Relaxed structures from a DFT study of an interstitial N2 molecule in amorphous Ga-Zn oxide (Ga:Zn = 1:1)

They can include metastable forms and reference structures, such as a clean host or a free molecule. Learned potentials proposed many of the starting structures, and made any amorphous part.

A periodic cell (Ga36N2O90Zn36), relaxed in r2SCAN:
164
Lattice="12.5286 0 0 0 12.5286 0 0 0 12.5286" pbc="T T T"
Zn 9.099 4.447 0.114
O 8.85 9.878 0.102
O 2.353 2.537 0.309
O 1.525 8.661 0.322
O 4.335 0.476 0.53
O 7.335 1.097 0.525
Ga 2.84 7.326 0.456
Ga 11.802 3.016 0.588
O 3.34 5.396 0.606
O 9.973 2.868 0.785
O 4.333 8.457 0.803
O 5.613 3.859 1.101
O 12.488 4.78 1.077
O 11.364 7.663 1.062
O 12.105 10.434 1.064
Ga 6.882 6.434 1.479
Zn 9.03 1.447 1.732
Ga 0.31 8.789 1.668
Ga 7.868 9.723 1.658
Zn 6.241 2.244 1.816
O 8.412 5.346 1.778
O 7.917 7.883 1.808
O 12.379 1.907 1.925
Zn 11.95 12.224 1.912
Zn 9.715 7.131 2.036
O 6.122 10.281 2.13
O 9.992 12.408 2.149
Ga 4.277 4.68 2.161
O 1.894 6.951 2.221
Ga 4.372 9.638 2.191
Zn 1.744 2.253 2.34
Ga 1.189 5.276 2.449
Zn 4.147 0.151 2.517
O 3.225 10.999 2.462
O 5.429 6.249 2.593
O 2.542 4.082 2.771
O 5.972 0.7 2.99
O 7.913 2.561 3.035
O 8.593 10.184 3.28
O 3.065 1.417 3.441
Ga 8.547 4.29 3.372
Zn 11.233 2.641 3.485
O 0.696 9.079 3.459
O 0.506 12.194 3.5
O 5.093 3.749 3.685
O 10.317 4.271 3.697
Zn 6.558 11.248 3.743
O 10.324 7.489 3.827
O 4.017 8.678 3.799
Zn 1.798 10.842 3.777
Ga 9.623 11.757 3.837
Ga 5.409 7.473 3.976
Zn 2.117 7.785 4
O 0.452 5.358 4.158
Ga 7.009 1.487 4.398
Zn 8.75 8.552 4.449
O 10.584 0.981 4.548
Zn 11.572 8.942 4.507
O 0.385 2.469 4.56
Ga 3.911 2.558 4.562
O 7.969 12.377 4.648
O 7.622 5.225 4.682
Zn 11.117 5.858 4.656
O 6.817 8.337 4.653
Ga 12.434 0.7 4.847
O 10.666 10.602 4.86
Ga 5.849 4.815 4.992
Ga 1.168 3.993 5.208
O 4.737 6.29 5.224
O 5.551 11.182 5.426
O 5.317 1.674 5.465
O 2.92 3.662 5.609
Zn 4.206 9.806 5.564
O 2.427 10.528 5.59
O 7.809 2.379 5.888
O 2.233 7.532 5.917
Zn 9.541 1.585 6.142
O 11.947 7.933 6.173
Zn 4.58 0.039 6.325
Zn 8.55 5.833 6.405
O 8.952 7.864 6.398
O 10.469 5.482 6.487
Zn 7.429 11.688 6.484
O 0.009 12.471 6.532
O 5.62 4.057 6.612
Zn 6.856 8.175 6.58
Zn 10.83 11.218 6.64
Ga 3.792 6.96 6.696
O 2.809 0.494 6.813
Ga 6.335 2.37 7.042
O 0.8 4.355 6.988
O 4.733 8.527 7.019
Ga 1.624 11.475 6.969
Ga 0.995 8.286 7.094
O 9.29 12.364 7.129
O 10.868 2.545 7.161
Ga 10.528 7.933 7.345
Ga 11.508 4.243 7.354
Zn 2.806 4.081 7.516
O 6.906 6.371 7.45
O 7.144 9.941 7.484
O 6.329 0.529 7.62
O 0.548 10.034 7.569
Zn 11.958 1.229 7.949
O 3.832 5.699 8.03
O 10.342 9.811 7.986
Ga 5.67 5.083 8.178
O 3.75 2.6 8.393
Ga 2.483 1.243 8.514
Zn 5.422 9.374 8.608
Ga 8.609 9.863 8.597
O 1.409 7.629 8.733
O 6.352 3.212 8.812
O 1.834 11.936 8.868
Zn 9.461 0.301 9.004
O 0.874 2.013 9.041
O 10.963 7.319 9.02
O 4.87 11.202 8.986
O 8.91 5.308 9.091
Zn 11.994 10.609 9.104
O 11.656 4.463 9.208
Zn 7.693 6.812 9.288
Ga 6.426 12.194 9.261
O 11.409 12.467 9.353
Zn 8.237 3.596 9.464
O 8.068 11.385 9.624
O 8.983 1.899 9.844
Ga 4.909 2.321 9.83
O 8.337 8.523 9.818
O 6.032 5.741 9.894
Ga 10.51 5.761 9.862
Zn 2.088 6.304 9.916
Ga 3.301 11.541 9.88
Zn 12.522 8.081 10.038
Ga 0.453 3.541 10.055
O 3.44 0.914 10.338
O 2.031 4.383 10.393
O 5.656 8.677 10.395
O 6.114 0.978 10.568
Zn 0.048 0.717 10.724
Ga 5.164 7.003 10.92
O 12.042 9.775 10.862
O 4.605 3.586 11.129
O 0.395 6.525 11.112
O 3.376 7.072 11.149
Zn 7.568 9.736 11.151
O 2.999 10.469 11.247
Zn 7.999 1.8 11.413
O 12.22 2.576 11.408
O 7.687 3.771 11.494
O 10.322 5.64 11.713
Zn 4.614 9.675 11.797
O 6.153 10.891 11.831
N 9.608 12.416 11.811
Ga 6.052 4.445 11.887
N 10.674 0.001 12.038
Ga 2.966 4.024 11.953
Zn 1.161 10.438 11.999
O 1.207 12.464 12.037
Ga 2.772 0.885 12.143
Ga 5.953 0.07 12.318
O 6.216 6.263 12.321
Zn 10.738 9.7 12.383
Ga 11.895 6.217 12.526

A periodic cell (Ga36N2O90Zn36), relaxed in HSE06:
164
Lattice="12.5286 0 0 0 12.5286 0 0 0 12.5286" pbc="T T T"
Ga 11.892 6.214 0.004
Zn 9.101 4.442 0.111
O 8.853 9.869 0.111
O 2.368 2.53 0.295
O 1.526 8.649 0.33
O 4.331 0.463 0.52
O 7.324 1.088 0.515
Ga 2.85 7.328 0.469
Ga 11.804 3.022 0.596
O 3.34 5.394 0.607
O 9.98 2.869 0.789
O 4.327 8.469 0.807
O 5.598 3.845 1.099
O 12.495 4.786 1.079
O 11.371 7.654 1.072
O 12.106 10.427 1.064
Ga 6.886 6.434 1.47
Zn 9.025 1.445 1.718
Ga 0.308 8.787 1.666
Ga 7.87 9.716 1.662
Zn 6.25 2.237 1.814
O 8.403 5.341 1.774
O 7.922 7.879 1.794
O 12.39 1.931 1.935
Zn 11.944 12.206 1.934
Zn 9.717 7.136 2.043
O 6.128 10.274 2.131
Ga 4.281 4.687 2.157
O 1.909 6.944 2.229
Ga 4.382 9.638 2.197
O 9.996 12.416 2.163
Zn 1.764 2.266 2.31
Zn 4.143 0.156 2.508
Ga 1.195 5.276 2.451
O 3.24 10.995 2.48
O 5.438 6.251 2.586
O 2.55 4.088 2.758
O 5.969 0.7 2.995
O 7.91 2.557 3.033
O 8.588 10.187 3.278
O 3.069 1.429 3.429
Ga 8.542 4.285 3.361
Zn 11.246 2.642 3.498
O 0.697 9.075 3.453
O 0.501 12.188 3.514
O 5.094 3.763 3.683
O 10.309 4.265 3.679
Zn 6.556 11.256 3.739
O 10.327 7.488 3.832
O 4.035 8.674 3.799
Zn 1.803 10.845 3.783
Ga 9.615 11.756 3.841
Ga 5.419 7.467 3.972
Zn 2.128 7.795 4
O 0.451 5.335 4.152
Ga 7.009 1.485 4.397
Ga 3.914 2.57 4.546
Zn 8.759 8.559 4.456
Zn 11.582 8.936 4.513
O 10.583 0.973 4.556
O 0.37 2.458 4.595
Zn 11.113 5.839 4.646
O 6.83 8.315 4.649
O 7.967 12.377 4.646
O 7.625 5.211 4.677
Ga 12.427 0.693 4.855
O 10.649 10.59 4.859
Ga 5.854 4.814 4.992
Ga 1.163 3.982 5.213
O 4.749 6.292 5.22
O 5.543 11.191 5.42
O 5.315 1.687 5.457
O 2.917 3.66 5.593
Zn 4.208 9.806 5.564
O 2.433 10.541 5.597
O 7.803 2.366 5.888
O 2.24 7.544 5.923
Zn 9.543 1.585 6.149
O 11.951 7.95 6.193
Zn 4.575 0.057 6.311
Zn 8.562 5.84 6.393
O 8.964 7.868 6.406
O 10.474 5.455 6.474
Zn 7.414 11.698 6.484
O 0.002 12.459 6.535
O 5.631 4.06 6.61
Zn 6.862 8.174 6.575
Zn 10.808 11.224 6.632
Ga 3.801 6.965 6.685
O 2.804 0.492 6.826
Ga 6.334 2.373 7.036
O 0.8 4.339 6.988
O 4.74 8.525 7.014
Ga 1.623 11.475 6.974
Ga 1.002 8.287 7.105
O 9.277 12.366 7.134
O 10.865 2.54 7.181
Ga 11.51 4.234 7.356
O 6.92 6.37 7.449
Ga 10.532 7.959 7.355
Zn 2.823 4.083 7.498
O 7.145 9.941 7.479
O 6.311 0.537 7.62
O 0.569 10.031 7.589
Zn 11.971 1.226 7.95
O 3.849 5.699 8.005
O 10.337 9.825 7.993
Ga 5.678 5.094 8.169
O 3.74 2.6 8.4
Ga 2.483 1.242 8.52
Zn 5.423 9.379 8.606
Ga 8.601 9.873 8.593
O 1.403 7.622 8.737
O 6.346 3.214 8.803
O 1.836 11.94 8.869
Zn 9.46 0.305 9.009
O 10.947 7.321 9.02
O 4.868 11.201 8.992
O 0.877 2.013 9.054
O 8.92 5.307 9.111
Zn 11.999 10.627 9.108
O 11.665 4.468 9.207
Zn 7.703 6.809 9.29
Ga 6.414 12.199 9.255
O 11.407 12.476 9.361
Zn 8.229 3.601 9.466
O 8.052 11.391 9.614
O 8.962 1.897 9.841
Ga 4.908 2.332 9.823
O 8.323 8.536 9.807
O 6.031 5.748 9.884
Ga 10.52 5.76 9.867
Ga 3.298 11.54 9.877
Zn 2.07 6.318 9.951
Zn 12.508 8.077 10.03
Ga 0.454 3.545 10.059
O 3.442 0.909 10.331
O 2.021 4.391 10.411
O 5.644 8.666 10.388
O 6.098 0.978 10.563
Zn 0.059 0.736 10.721
Ga 5.163 6.996 10.914
O 12.044 9.773 10.857
O 4.606 3.591 11.124
O 0.368 6.524 11.109
O 3.381 7.068 11.165
Zn 7.58 9.751 11.152
O 3.001 10.47 11.24
Zn 7.958 1.81 11.396
O 12.226 2.589 11.417
O 7.677 3.774 11.502
O 10.325 5.637 11.716
Zn 4.613 9.667 11.785
O 6.152 10.889 11.83
N 9.593 12.389 11.815
Ga 6.045 4.44 11.899
N 10.646 0.006 12.048
Ga 2.97 4.025 11.953
Zn 1.165 10.428 11.993
O 1.215 12.461 12.022
Ga 2.776 0.88 12.13
Ga 5.945 0.064 12.311
O 6.207 6.255 12.32
Zn 10.743 9.699 12.38
